DFT results

Within HISS, intermetallic PtAg₃ (Pm3̄m) (ε_[001] = +2%, uniaxial) is found to have a N(E) within ~0.2 eV of E_F of 0.231 states/eV per atom, a mean Fermi speed of 12.03 10⁵ m/s, a strain energy of 1.043 meV/atom and a σ_uniaxial (tensile > 0) of 1.330 GPa.
Within optB86b-vdW, ScNiF6 (R-3) is found to have a N(E) within ~0.2 eV of E_F of 0.561 states/eV per atom, an electron spin polarization in an energy window around E_F of 99.98 % and a maximum spin magnetic moment on a single atom of 0.808 Bohr magnetons.
Pd2Cd3 (P-3m1) was studied in optB88-vdW, where its N(E) within ~0.2 eV of E_F equals 0.356 states/eV per atom.
Within WC, Rh3PtGa2 (P2/m) is found to have a N(E) within ~0.2 eV of E_F of 0.704 states/eV per atom.